InGa2Al2P5 (R3m) by vdW-DF2 -> conduction-band effective mass 0.14 m_e
1:2 ordered perovskite Ba3MgNb2O9, Ti at the Nb position (Ti_{Nb}), Ti doping level: 25% by DFT-PBEsol -> calculated E_LUMO − E_HOMO 0.000 eV
potarite (PdHg) (P4/mmm), (1 1 0) surface, 6.3 Å thick film by DFT-PBE -> work function φ 4.42 eV
(1 1 0) tetragonal WSi2 surface, 6.8 Å thick film by DFT-PBEsol -> D(E) averaged from about 0.2 eV below to about 0.2 eV above EF 0.680 states/eV per atom
CuNi2O4 (Fd-3m), neutral vacant Ni site (Va_{Ni}), simulation box of 28 atoms by revTPSS -> D(E) averaged from about 0.4 eV below to about 0.4 eV above EF 0.558 states/eV per atom, spin polarisation near the Fermi level -1.87 %, net spin magnetisation per cell 1.056 Bohr magnetons, maximum atom-resolved spin moment 0.311 Bohr magnetons
CdZn2O3 (P2_1), Ni at the Zn position (Ni_{Zn}) (site 2 of 2), substitution level 1/8 by DFT-r2SCAN -> net spin magnetisation per cell 2.042 Bohr magnetons, maximum atom-resolved spin moment 1.606 Bohr magnetons
HfNI (R-3m) by PBE+D3(BJ) -> calculated direct band gap 2.198 eV
CsCl-type CoFe by DFT-PBEsol -> unit-cell parameter a 2.799 Å [experiment: a = 2.856 Å (wairauite)]